Simulation summary

r2SCAN gives rhombohedral BaMnO3 (barium manganite) (R3m, no. 160) (+4.5% biaxial strain in the (0001) plane) (remark: doubtful) an electron effective mass of 5.77 electron masses.
PET-OMAD-S (machine-learned potential) gives tetragonal Rb4Cd2CS2 (P4/mmm, no. 123) (at 1.5 GPa) a volume of 27 Å³ per atom.
PBE+D3(BJ) gives Ga2SeS (P-6m2) (-1.6% uniaxial strain along [1-100]) a volume of 23 Å³ per atom.
PET-MAD-S 1.6 (machine-learned potential) predicts that HfGeSi (Fdd2) (remark: without LO-TO splitting) has a highest zone-center phonon of 315 cm⁻¹.
PBE predicts that orthorhombic LuV4Fe2Si6 (Immm, no. 71) has a volume of 14 Å³ per atom.
PBEsol predicts that orthorhombic BaGe (barium monogermanide) (Cmcm, no. 63) (-2% uniaxial strain along [001]) has a longest distance from Ge to its first shell of neighbours of 2.593 Å and a mean transverse strain of 0.413 %.
PBEsol predicts that monoclinic H2CdO2 (Cm, no. 8) (remark: doubtful) has a shortest distance from O to its first shell of neighbours of 0.987 Å.
PBE+D3 predicts that orthorhombic MgZn2Te3 (Imm2, no. 44) has a volume of 30 Å³ per atom.